Formula; Case; Theory; Remark; Result
W(110) (clean surface); "reaction C7H18NSi* → CH2* + C6H16NSi* at a full inhibitor layer of (diethylamino)trimethylsilane (bound by SiMe3(NEt2) → SiC7H18N* + ½ H2; 2.0 per nm²), 1.48 nm² cell"; r2SCAN+rVV10; -; "QTAIM charge of the reacting W atom at the transition state 0.24 e; QTAIM charge of the reacting Si atom at the transition state 2.63 e; QTAIM charge of the reacting C atom at the transition state -1.18 e; QTAIM charge of the reacting N atom at the transition state -1.44 e"
Cu(110) (clean surface); "tetrakis(dimethylamido)hafnium adsorbed on a full inhibitor layer of aniline (bound by aniline → C6H6N* + ½ H2; 3.7 per nm²), 1.08 nm² cell"; transition-state theory on r2SCAN+rVV10; "not checked against measurements; with estimated vibrations"; "Arrhenius activation energy Ea,des for desorption of the intact molecule, T = 250 °C 0.68 eV; log10(ν_des / s⁻¹) for desorption of the intact molecule at 250 °C 19.1; log10[k_des,mol (s⁻¹)] at 150 °C 11.0; log10[k_des,mol (s⁻¹)] at 250 °C 12.5"
bare TiN(100); "reaction C2H2N3* + H2 → triazole + H* at a full inhibitor layer of 1,2,4-triazole (bound by triazole → C2H2N3* + ½ H2; 5.6 per nm²), 1.78 nm² cell, gas at 10 Pa"; transition-state theory on rev-vdW-DF2//r2SCAN+rVV10; r2SCAN+rVV10 missed its lab check on layers' densities and losses; "Arrhenius-form activation energy for release of the gaseous product from the surface at 250 °C 0.97 eV; log10 of the rate coefficient for desorption of the gaseous product in s⁻¹ at 250 °C 9.0"
Ru(101̄0) (clean surface); "reaction MoO2Cl2 → MoO2Cl* + Cl* at a full inhibitor layer of (dimethylamino)trimethylsilane (bound by SiMe3(NMe2) → SiC5H14N* + ½ H2; 2.2 per nm²), less one molecule per cell,, 0.92 nm² cell, gas at 10 Pa"; transition-state theory on rev-vdW-DF2//r2SCAN+rVV10; "not checked against measurements; its electronic state is in doubt; r2SCAN+rVV10's magnetism here may be an artefact; the product can fall back, so it assumes a further step that takes 1 s; with estimated vibrations"; "log10 of the site-normalized net reaction rate in s⁻¹ at 250 °C, with competing channels neglected 4.1; log10 of the site-normalized net reaction rate in s⁻¹ at 400 °C, with competing channels neglected 3.6; log10 of the site-normalized net reaction rate in s⁻¹ at 550 °C, with competing channels neglected 3.0"
dried amorphous SiO₂ surface exposing strained Si sites (free OH density 1.4 nm⁻²); "reaction Ru(EtCp)2 → RuC14H17* + H* (Ru(EtCp)2 = bis(ethylcyclopentadienyl)ruthenium) at a full inhibitor layer of aniline (bound by aniline → C6H6N* + H*; 1.4 per nm²), less one molecule per cell,, 1.45 nm² cell"; r2SCAN+rVV10; "an unconfirmed saddle; one patch of a glass that a learned potential made; the slab has a lower form"; "QTAIM charge of the reacting O atom at the transition state -1.58 e; QTAIM charge of the reacting Si atom at the transition state 3.24 e; QTAIM charge of the reacting C atom at the transition state -0.67 e; QTAIM charge of the reacting H atom at the transition state 0.15 e"
amorphous HfO2 with 6.7 OH per nm²; "reaction O-[C4H12NSi]* + MoO2Cl2 → O-MoOCl2(O[C4H12NSi])* at a full inhibitor layer of bis(dimethylamino)dimethylsilane (bound by SiMe2(NMe2)2 + H* → SiC4H12N* + C2H7N; 1.7 per nm²), 1.19 nm² cell"; r2SCAN+rVV10; "not checked against measurements; an unconfirmed saddle; one patch of a glass that a learned potential made"; "saddle-point energy relative to the isolated reactants 0.78 eV; ETS − EIS, with the adsorbed state as initial state (IS) 2.46 eV"
Co(0001) (clean surface); "reaction Ru(EtCp)2 → C14H17Ru* + H* (by C-H scission; Ru(EtCp)2 = bis(ethylcyclopentadienyl)ruthenium) at a full inhibitor layer of butylphosphonic acid (bound by BuPO3H2 → PC4H10O3* + ½ H2; 5.4 per nm²), less one molecule per cell,, 1.47 nm² cell"; r2SCAN+rVV10; -; "r‡(C–H) for the reacting atoms 1.76 Å; r‡(H–Co) for the reacting atoms 1.58 Å; r‡(C–Co) for the reacting atoms 2.22 Å"
amorphous-like RuO₂ layer on Ru(0001) with 3.8 surface OH per nm² (modelling Ru's native oxide); "reaction C3H9OSi* + H2 → C3H10OSi + H* at a full inhibitor layer of (dimethylamino)trimethylsilane (bound by SiMe3(NMe2) + H* → SiC3H9* + C2H7N; 2.5 per nm²), 1.57 nm² cell"; r2SCAN+rVV10; "this method missed its lab check on layers' densities and losses; an unconfirmed saddle; one patch of a glass that a learned potential made; the saddle covers only part of the step; the top comes before the co-reactant splits"; "saddle-point energy relative to the isolated reactants 0.23 eV; largest barrier from a minimum on the path itself 0.18 eV"
amorphous WO₃ slab with a surface OH density of 4.1 per nm², modeling the native oxide on tungsten; reaction Si(nPr)(OMe)3 → Si(nPr)(OMe)2* + OMe* (Si(nPr)(OMe)3 = trimethoxy(propyl)silane), 1.46 nm² cell, gas at 10 Pa; transition-state theory on rev-vdW-DF2//r2SCAN+rVV10; "this method missed its lab check on sticking probabilities; a higher saddle may lie on the way; an unconfirmed saddle; from a constrained structure, not a true saddle; one patch of a glass that a learned potential made; the product can fall back, so it assumes a further step that takes 1 s; with estimated vibrations"; "log10 of the site-normalized net reaction rate in s⁻¹ at 150 °C, with competing channels neglected -5.6; log10 of the site-normalized net reaction rate in s⁻¹ at 250 °C, with competing channels neglected -8.0; log10 of the site-normalized net reaction rate in s⁻¹ at 350 °C, with competing channels neglected -9.7; log10 of the site-normalized net reaction rate in s⁻¹ at 450 °C, with competing channels neglected -10.9"
Si₀.₅Ge₀.₅(100) with Si-OH and Ge-H on every dimer, zigzagging between the two sides of the row; reaction O-H* + MoCl5 → O-MoCl4* + HCl, 1.22 nm² cell; rev-vdW-DF2//r2SCAN+rVV10; "not checked against measurements; one random arrangement of the alloy"; "adsorbed-product state energy with respect to the isolated reactants -1.13 eV; energy of the separated products relative to the separated reactants -0.83 eV; reaction energy for desorption of the gaseous product 0.31 eV"
wurtzite CoO(0001) with 5.7 bridging OH per nm² (a model of cobalt's native oxide); "reaction Ru(acac)2(CO)2 → RuC12H14O6* (in which the surface's O-H bond parts; Ru(acac)2(CO)2 = bis(acetylacetonato)dicarbonylruthenium), 1.40 nm² cell"; rev-vdW-DF2//r2SCAN+rVV10; "r2SCAN+rVV10 missed its lab check on barriers; this method nearly closes the oxide's gap"; saddle-point energy relative to the isolated reactants 0.09 eV
amorphous MoO3 with 4.1 OH per nm² (a model of molybdenum's native oxide), carrying the product of Ru(cymene)(chd) → Ru(cymene)* + chd; reaction Ru(cymene)* + H2 → Ru(H2)* + cymene, 1.46 nm² cell, gas at 10 Pa; transition-state theory on r2SCAN+rVV10; "not checked against measurements; a lower path may exist; a structure isn't fully relaxed; from a constrained structure, not a true saddle; includes a rearrangement of the surface; its electronic state is in doubt; one patch of a glass that a learned potential made; the precursor's own reaction is doubtful; with estimated vibrations"; "log10 of the site-normalized net reaction rate in s⁻¹ at 150 °C, with competing channels neglected -8.6; log10 of the site-normalized net reaction rate in s⁻¹ at 250 °C, with competing channels neglected -6.1; log10 of the site-normalized net reaction rate in s⁻¹ at 350 °C, with competing channels neglected -4.5; log10 of the site-normalized net reaction rate in s⁻¹ at 450 °C, with competing channels neglected -3.3"